Calculated properties

r2SCAN+rVV10 gives a surface O atom (bonded to 2 Al, and to Si of the adsorbate; accepting an H bond from O; 0.1 Å above the adsorbate-free surface's top heavy atom; one of 2 alike) beside the adsorbed product of the step O-H* + O-Si(OEt)3* → (O)2Si(OEt)2* + EtOH (earlier: Si(OEt)4 binds at O-H and loses OEt as EtOH) on hydroxylated α-Al2O3(0001) surface with 15.3 bridging OH groups per nm² (coverage = 0.73/nm2) (remark: the product may have lower forms) a shortest O–Al bond length of 1.82 Å, a largest bonded O–Al distance of 2.11 Å, a d(O–Si_ads) of 1.60 Å and an acceptor···H separation in the H bond accepted from O–H of 2.17 Å.